Calculated properties

With HSE06, we obtain for interstitial fluorine (F_i) in AlSiO glass (atomic ratio Al:Si:O = 25:12.5:62.5) (remark: this method missed its lab check; a learned potential made the glass; HSE06 spreads holes too much in silica; only 2 of 6 sites gave a value) a standard deviation over sites of the vertical charge transition level above the VBM, charge 0 to -1 of 0.04 eV.

With r²SCAN+rVV10, we obtain for amorphous H32N31B22Si15 at 2.492 g/cm³ (remark: a learned potential made the glass) an isotropic pressure of 8.3 GPa.

With r²SCAN+rVV10, we obtain for Ge–Te–Se glass (30 at.% Ge, 38 at.% Te and 32 at.% Se) (remark: a learned potential made the glass) a vibrational specific heat (harmonic, T = 500 K) of 0.257 J/(g K) and a vibrational specific heat (harmonic, T = 600 K) of 0.258 J/(g K).

With r²SCAN, we obtain for non-crystalline Ni–W (66 at.% Ni and 34 at.% W) (remark: a learned potential made the glass; some cells are partly ordered) a mass per unit volume of 13.6 g/cm³.

With r²SCAN, we obtain for interstitial O in amorphous Si2N2O (mean over sites, Fermi level at the valence band's top, against O2 molecules) (remark: the same calculation in HSE06 failed its lab check in oxides; a learned potential made the glass) an E_f (q = +1) of -0.69 eV, an E_f (q = 0) of -0.62 eV, an E_f (q = -1) of 0.42 eV and an E_f (q = -2) of 1.51 eV.

With r²SCAN+rVV10, we obtain for ZnGeSnOx glass (Zn:Ge:Sn = 46:29:25) (remark: a learned potential made the glass) a vibrational specific heat (harmonic, T = 500 K) of 0.534 J/(g K) and a vibrational specific heat (harmonic, T = 600 K) of 0.553 J/(g K).

With r²SCAN+rVV10, we obtain for HfSrZrOx glass (Hf:Sr:Zr = 70:19:11) (remark: a learned potential made the glass; this method failed its lab check; its conductivities tend to be low) a κ_AF(600 K) of 0.871 W/m·K.

Calculations on ZnSnWOx glass (Zn:Sn:W = 56:34:10) with r²SCAN+rVV10 (remark: a learned potential made the glass) yield a clamped-ion relative permittivity of 4.24 and a static permittivity ε_s of 15.8.

Calculations on non-crystalline Co–Ta–Si–P (73 at.% Co, 12 at.% Ta, 9 at.% Si and 6 at.% P) with r²SCAN (remark: a learned potential made the glass; some cells are partly ordered; this method failed its lab check) yield a vibrational thermal conductivity κ_vib (300 K) of 0.71 W/m·K.

Calculations on AlSiHfSrOx glass (Al:Si:Hf:Sr = 65:13:12:10) with r²SCAN+rVV10 (remark: a learned potential made the glass) yield an average Born effective charge of Al of 2.75 e, an average Born effective charge of Hf of 4.43 e, an average Born effective charge of O of -1.89 e, an average Born effective charge of Si of 3.21 e and an average Born effective charge of Sr of 2.49 e.

Calculations on HfAlTiOx glass (Hf:Al:Ti = 67:22:11) with r²SCAN+rVV10 (remark: a learned potential made the glass) yield a vibrational specific heat (harmonic, T = 500 K) of 0.394 J/(g K) and a vibrational specific heat (harmonic, T = 600 K) of 0.409 J/(g K).

Calculations on SiNaOx glass (Si:Na = 66:34) with r²SCAN+rVV10 (remark: a learned potential made the glass) yield a Cahill-Pohl minimum thermal conductivity at 300 K of 0.94 W/m·K, a Cahill-Pohl minimum thermal conductivity at high temperature of 1.0 W/m·K, a compressional wave velocity of 5.02 km/s and a shear wave velocity of 3.04 km/s.

Calculations on Ge–Sb–S glass (8 at.% Ge, 24 at.% Sb and 68 at.% S) with r²SCAN+rVV10 (remark: a learned potential made the glass) yield a vibrational specific heat (harmonic, T = 100 K) of 0.251 J/(g K), a vibrational specific heat (harmonic, T = 150 K) of 0.319 J/(g K), a vibrational specific heat (harmonic, T = 200 K) of 0.359 J/(g K), a vibrational specific heat (harmonic, T = 250 K) of 0.383 J/(g K), a vibrational specific heat (harmonic, T = 300 K) of 0.398 J/(g K) and a vibrational specific heat (harmonic, T = 400 K) of 0.415 J/(g K).

With r²SCAN+rVV10, we obtain for As–Sb–Se–S glass (20 at.% As, 22 at.% Sb, 26 at.% Se and 32 at.% S) (remark: a learned potential made the glass; this method failed its lab check; its conductivities tend to be low) a κ_AF(100 K) of 0.150 W/m·K, a κ_AF(150 K) of 0.161 W/m·K, a κ_AF(200 K) of 0.166 W/m·K, a κ_AF(250 K) of 0.169 W/m·K, a κ_AF(400 K) of 0.172 W/m·K and a κ_AF(500 K) of 0.173 W/m·K.

With r²SCAN, we obtain for tantalum germanium oxide glass (Ge/(Ta+Ge) = 0.07) (remark: a learned potential made the glass) an ε(0) of 18.162.

With r²SCAN+rVV10, we obtain for Si:H glass (31 at.% H, 1.891 g/cm3) (remark: a learned potential made the glass; this method failed its lab check; its conductivities tend to be low) a κ_AF(600 K) of 0.532 W/m·K.

Calculations on amorphous Hf51Ti27Si22 oxide with r²SCAN+rVV10 (remark: a learned potential made the glass; this method failed its lab check; its conductivities tend to be low) yield a κ_AF(100 K) of 0.353 W/m·K, a κ_AF(150 K) of 0.497 W/m·K, a κ_AF(200 K) of 0.606 W/m·K, a κ_AF(250 K) of 0.688 W/m·K, a κ_AF(400 K) of 0.828 W/m·K and a κ_AF(500 K) of 0.874 W/m·K.

Calculations on non-crystalline Fe–Co–B (42 at.% Fe, 25 at.% Co and 33 at.% B) with r²SCAN (remark: a learned potential made the glass) yield a vibrational specific heat (harmonic, T = 500 K) of 0.551 J/(g K) and a vibrational specific heat (harmonic, T = 600 K) of 0.564 J/(g K).

Calculations on AlHfOx glass (Al:Hf = 51:49) with r²SCAN+rVV10 (remark: a learned potential made the glass) yield a mass per unit volume of 6.79 g/cm³.

With r²SCAN with HSE06's shift, we obtain for amorphous Zn58Ga42 oxide (remark: a learned potential made the glass) a refractive index at a wavelength of 633 nm of 1.960.

Calculations on non-crystalline Zr–Co (73 at.% Zr and 27 at.% Co) with r²SCAN (remark: a learned potential made the glass) yield a density (d) of 7.021 g/cm³, an average coordination number of 12.393, a bond length (mean) of 3.033 Å and an E_form of -0.036 eV/atom.

With HSE06, we obtain for substitutional tungsten on the tantalum site (W_Ta) in TaO glass (atomic ratio Ta:O = 28.6:71.4) (mean across sites) (remark: this method missed its lab check; a learned potential made the glass) a vertical CTL (-2 → -1) vs. VBM of 3.73 eV and a vertical trap depth below the conduction band edge for q = -2 → -1 of 1.17 eV.

With r²SCAN+rVV10, we obtain for TaNbZrLaOx glass (Ta:Nb:Zr:La = 66:18:11:5) (remark: a learned potential made the glass) a clamped-ion relative permittivity of 4.36 and a static permittivity ε_s of 20.3.

With r²SCAN+rVV10, we obtain for amorphous In82Mg18 oxide (remark: a learned potential made the glass) a vibrational specific heat (harmonic, T = 100 K) of 0.171 J/(g K), a vibrational specific heat (harmonic, T = 150 K) of 0.254 J/(g K), a vibrational specific heat (harmonic, T = 200 K) of 0.317 J/(g K), a vibrational specific heat (harmonic, T = 250 K) of 0.362 J/(g K), a vibrational specific heat (harmonic, T = 300 K) of 0.393 J/(g K) and a vibrational specific heat (harmonic, T = 400 K) of 0.432 J/(g K).